Simulation summary

PBEsol predicts that Mg5Se2Te3 (C2/m) (remark: doubtful) has an electron effective mass of 0.24 m₀. r2SCAN predicts that Al3AsSb2 (P3m1) has an electron effective mass of 0.14 m₀. GLLB-SC predicts that AsTaO4 (Cmmm) (at 3 GPa) has an electron effective mass of 0.46 m₀. PBEsol predicts that θ-Al2O3 (+4.5% [010] uniaxial strain) has an electron effective mass of 0.35 m₀. PBE gives Be2ZnCd3SSe5 (P3m1) an electron effective mass of 0.12 m₀. r²SCAN+rVV10 predicts that ZnSn3O4 (P4mm) (remark: doubtful) has an electron effective mass of 0.54 m₀. PBEsol gives In5AlP6 (Cm) an electron effective mass of 0.08 m₀. r2SCAN gives LaCuSTe (P21/c) (+1.5% biaxial strain in the (010) plane) an electron effective mass of 0.40 m₀.